Simulation summary

hexagonal CdFrCl$_{3}$ (P6$_{3}$/mmc, #194) by DD-r2SCANH => calculated smallest direct gap 6.878 eV
tetragonal aluminium monoxycarbide (I$\bar{4}$2d, #122) by HSE06 => calculated smallest direct gap 3.302 eV, hole mass (harmonic mean over directions) 1.219 m_e
orthorhombic PtCs$_{2}$Cl$_{2}$Br$_{2}$ (Pmm2, #25), -3% biaxial strain parallel to (001), zero out-of-plane strain by HSE06 => calculated smallest direct gap 3.333 eV, energy relative to the unstrained cell 6.036 meV/atom, mean in-plane stress, positive in tension -0.852 GPa
tetragonal ordered Cd$_{0.5}$Zn$_{0.5}$S (P$\bar{4}$m2, #115), uniaxially strained by +1.6% along [001], zero transverse strain by DSH => calculated smallest direct gap 2.880 eV
Sr3MoO6 (C2/m), on the lattice of Ba3MoO6 by PBEsol => calculated smallest direct gap 2.257 eV
Al4BiAsSb2 (R3m) by HSE06 => calculated smallest direct gap 0.631 eV, hole mass (harmonic mean over directions) 0.163 m_e
Ba2GeO4 (I4/mmm), on the lattice of Ba2SnO4 by evGW@r2SCAN => calculated smallest direct gap 4.634 eV
trigonal PtHf$_{3}$S$_{3}$Se$_{5}$ (P3m1, #156), under biaxial strain of +1% in the (0001) plane by HISS+SOC => calculated smallest direct gap 1.864 eV